[LAK on r2SCAN geometries] amorphous InGaZnO4 with a low mass density of 5.53 g cm⁻³, O atom (neighbours Ga at 1.85 Å (which has 4 O), Zn at 1.86 Å (2 O), Ga at 1.87 Å (4 O); 3.16 Å from the defect) at an O vacancy (charge +1; the missing O was bonded to 2 Ga and 2 Zn; nearest metals Zn at 1.8 Å, Ga at 2.1 Å, Ga at 2.4 Å, Zn at 2.6 Å and Ga at 3.1 Å) (remark: not checked against measurements; a learned potential made the glass; this form is never the stable one in HSE06): ¹⁷O a_iso = -76.0 MHz, smallest-magnitude principal value of the ¹⁷O hyperfine tensor = -58.0 MHz, ¹⁷O HFC tensor principal value of intermediate magnitude = -58.0 MHz, principal ¹⁷O HFCC (largest in magnitude) = -112 MHz